DFT results

r2SCAN run on TiVP (Pnma, #62) finished: r2SCAN square-wire resistivity ρ (w = 8 nm, T = 300 K, any SOC correction included) = 56.3 μΩ·cm, Drude relaxation time at 300 K (r2SCAN, with any spin-orbit correction) = 19.0 fs, r2SCAN Ziman electron-phonon resistivity at 77 K, SOC-corrected where applicable = 2.29 μΩ·cm, plasma energy ħω_p calculated with r2SCAN, including any SOC shift = 2.75 eV, (1/ρ)(dρ/dT) of the phonon-limited resistivity at 300 K in r2SCAN with any SOC correction = 0.421 % per K, maximum-to-minimum directional resistivity ratio = 1.35